{"compound": "Sc3Sb2", "space_group": "R-3m", "method": "r2SCAN+SOC", "formation energy per atom [eV/atom]": -0.8}
{"compound": "Fe4Zn3GaAl4", "space_group": "Imm2", "method": "DFT-r2SCAN", "formation energy per atom [eV/atom]": 0.0}
{"compound": "Sn2CGe", "space_group": "I-42d", "method": "PBEsol+D3", "remark": "doubtful: it includes the strain energy of another functional's geometry", "formation energy per atom [eV/atom]": 0.5}
{"compound": "LaCoAs", "space_group": "I41md", "method": "DFT-PBEsol", "formation energy per atom [eV/atom]": -0.9}
{"compound": "HfNbMo2", "space_group": "P4/mmm", "method": "DFT-HSE06", "formation energy per atom [eV/atom]": 0.0}
{"compound": "MgCuInTe2S", "space_group": "Cm", "method": "DFT-PBEsol", "formation energy per atom [eV/atom]": -0.5}
{"compound": "CrFeCoSi", "space_group": "F-43m", "method": "vdW-DF-cx", "formation energy per atom [eV/atom]": -0.3}
{"compound": "Y4In2O", "space_group": "I4/mmm", "method": "MACE-MPA-0 (machine-learned potential)", "formation energy per atom [eV/atom]": -1.2}
{"compound": "HfCuGa5", "space_group": "P4/mmm", "method": "vdW-DF3-opt1", "formation energy per atom [eV/atom]": -0.2}
{"compound": "Sb2Se3", "space_group": "R-3c", "method": "DFT-r2SCAN", "formation energy per atom [eV/atom]": -0.2, "experiment": "Sb2Se3 (Pnma): formation enthalpy -30.5 kcal/mol (298 K, high-temperature calorimetry)"}
{"compound": "Ti3S5Te", "space_group": "P31m", "method": "r2SCAN+rVV10", "formation energy per atom [eV/atom]": -1.5}
{"compound": "Lu4N2S2Se", "space_group": "C2/m", "method": "optB88-vdW", "remark": "doubtful: it includes the strain energy of another functional's geometry", "formation energy per atom [eV/atom]": -2.0}
{"compound": "lead thiosilicate", "space_group": "Ama2", "method": "DFT (LDA)", "remark": "doubtful: it includes the strain energy of another functional's geometry", "formation energy per atom [eV/atom]": -0.7}
{"compound": "Ru2CuAl", "space_group": "Pmmm", "method": "DFT-PBEsol", "formation energy per atom [eV/atom]": 0.0}
{"compound": "BeCdGeS3O", "space_group": "P1", "method": "DFT-HSE06", "formation energy per atom [eV/atom]": -1.0}
{"compound": "Cd3Pt4Cu", "space_group": "I4/mmm", "method": "BEEF-vdW", "formation energy per atom [eV/atom]": -0.3}
{"compound": "MgScZr2C", "space_group": "P4/mmm", "method": "DFT-PBEsol", "formation energy per atom [eV/atom]": -0.4}
{"compound": "In2LuAlSe6", "space_group": "R3", "method": "DFT-r2SCAN", "formation energy per atom [eV/atom]": -1.0}
{"compound": "ScZnIn", "space_group": "F-43m", "method": "DFT-HSE06", "formation energy per atom [eV/atom]": -0.4}
{"compound": "CaGa6", "space_group": "P4/mmm", "method": "DFT-PBEsol", "formation energy per atom [eV/atom]": -0.3}
{"compound": "AcCuSO6", "space_group": "P312", "method": "DFT-HSE06", "formation energy per atom [eV/atom]": -1.5}
{"compound": "BaSrZn2SiAl", "space_group": "P3m1", "method": "vdW-DF2", "formation energy per atom [eV/atom]": -0.4}
{"compound": "trisodium vanadate", "space_group": "P-43m", "method": "mBEEF", "formation energy per atom [eV/atom]": -2.4, "experiment": "Na3VO4 (phase not stated): formation enthalpy -1756 kJ/mol (298 K)"}
{"compound": "Al3GaN2AsP", "space_group": "Cm", "method": "DFT-r2SCAN", "formation energy per atom [eV/atom]": -0.7}
{"compound": "HfZrTa2N2", "space_group": "Imma", "method": "DFT-r2SCAN", "formation energy per atom [eV/atom]": -1.3}
{"compound": "W2SnS5Te", "space_group": "Cm", "method": "DFT-r2SCAN", "remark": "doubtful: it includes the strain energy of another functional's geometry", "formation energy per atom [eV/atom]": -0.5}
{"compound": "LaNiB2", "space_group": "Amm2", "method": "PET-OMat-S (machine-learned potential)", "formation energy per atom [eV/atom]": -0.2}
{"compound": "Ti2NbSi2", "space_group": "P4/mbm", "method": "OFR2", "formation energy per atom [eV/atom]": -0.8}
{"compound": "CdMg2Zn2Se5", "space_group": "R3m", "method": "SevenNet-l3i5 (machine-learned potential)", "formation energy per atom [eV/atom]": -0.9}
{"compound": "V2SiGe", "space_group": "P21", "method": "LAK", "remark": "doubtful: it includes the strain energy of another functional's geometry", "formation energy per atom [eV/atom]": -0.3}
{"compound": "Rb2MgC2O6", "space_group": "R-3m", "method": "optB88-vdW", "formation energy per atom [eV/atom]": -2.1}
{"compound": "KYIn2I5Cl", "space_group": "P1", "method": "r2SCAN+SOC", "remark": "doubtful: it includes the strain energy of another functional's geometry", "formation energy per atom [eV/atom]": -1.4}